DFT results

Crystal & Space group & Functional & Static permittivity \\
\hline
barium beryllium oxide Ba$_3$BeO$_4$ & R$\bar{3}$c & r2SCAN & 20.1 \\